Task: estimate the LAK + Landauer transport result for interstitial O impurity at a Σ17 asymmetric high-angle grain boundary in bcc Mo (61.9°, (1 5̄ 5)/(7̄ 1̄ 1)) (site ranked 19 of 60 from the most stable by a learned potential, 0.71 solute atoms per nm²) (remark: the same calculation in r2SCAN missed its lab check on pure metals' clean boundaries).
Answer: segregation-induced change in GB specific resistance -0.043 fΩ m², resistance-area product 0.982 fΩ m², mean electron reflection probability for incidence from the (1 5̄ 5) grain 51.9 %, mean electron reflection probability for incidence from the (7̄ 1̄ 1) grain 54.7 % and Landauer–Büttiker conductance per unit area 0.5433 ×10¹⁵ S/m²

Q: What does HSE06 (partly with r2SCAN force constants) + T-matrix and Boltzmann transport give for Pd on Ga's site in zinc-blende GaAs (F-43m) (charge -1, no free-carrier scattering) (remark: the same calculation in r2SCAN missed its lab check on dopants that give free carriers; the defect's scattering is probably a little low; rough, as its electronic state depends on the k-points; rough, as an atom is too loosely held to be harmonic; the force constants are rough)?
A: The defect concentration for a 10% reduction in lattice thermal conductivity at 300 K is 4.9e+18 per cm³ and the defect concentration for a 50% reduction in lattice thermal conductivity at 300 K is 7.2e+19 per cm³.

Task: estimate the rev-vdW-DF2 result for IrI on the Si-terminated IrSi(011) surface (axes b < a < c).
Answer: Bader charge on the adsorbate (net) -0.98 e, ΔΦ_ads at an area of 1.57 nm² per adsorbate 0.09 eV and maximum harmonic vibrational wavenumber of the adsorbate 195 1/cm

Task: estimate the r2SCAN+rVV10 result for RuO4 adsorbed on bare β-Mo2N(001) (coverage 0.69 per nm², intact) (remark: partly dissociated, with a bond stretched by over 18%; the surface is metastable, as it has a lower form).
Answer: distortion energy of the surface on adsorption 2.25 eV, molecular deformation energy on adsorption 9.24 eV, interaction energy of the deformed adsorbate and surface -20.92 eV, nonlocal vdW term of the adsorption energy -0.54 eV, ΔE_ZPE on adsorption 0.02 eV and maximum harmonic frequency of the adsorbate 737 1/cm

Q: What does ωB97X-D3(BJ) give for gaseous NHMe (name: methylaminyl radical)?
A: The minimum C-H bond length is 1.091 Å, the largest bond distance r(C–H) is 1.101 Å, the distance between C and N is 1.439 Å and the internuclear distance of the N–H bond is 1.025 Å.

Q: What does rev-vdW-DF2 give for the reaction Ti(CH3CH(CH2)CH3)(N(CH3)2)2Cl* + H* → Ti(N(CH3)2)2Cl* + CH3CH(CH3)CH3* on Al-terminated Al3Ti(110) (remark: this method puts whole depositions too far uphill)?
A: The energy of reaction with all species adsorbed separately is -0.97 eV.

Q: What does HSE06 give for a C vacancy complexed with a Si vacancy in 4H-silicon carbide (on the hexagonal site of Si and the quasi-cubic site of C, net spin 1 μB at charge +1 and 2 μB at charge 0) (remark: the spin is unsure; may be a broken-symmetry spin state; such barriers missed their lab check, and real ones can be far lower)?
A: The classical h⁺ capture barrier (CCD curve crossing, q_initial = 0) is 0.58 eV and the Marcus barrier for valence-band hole capture by the 0 charge state is 0.55 eV.

Task: estimate the r²SCAN result for InGaZnO₄ (space group R3m) with 6.25% Ta substitution on the Ga sublattice (7.7×10²⁰ cm⁻³) (crystal with Ga and Zn in separate layers, periodic array of neutral dopants, at the undoped r2SCAN lattice, no spin-orbit coupling) (remark: not checked against measurements).
Answer: mean energy of the lowest Ta d level in the conduction band (above the valence band edge) 3.87 eV, bottom of the lowest Ta d level in the conduction band (above the valence band edge) 3.82 eV, top of the lowest Ta d level in the conduction band (above the valence band edge) 3.96 eV, filling of the lowest Ta d level in the conduction band 0.0 % and share on Ta of the lowest Ta d level in the conduction band 62 %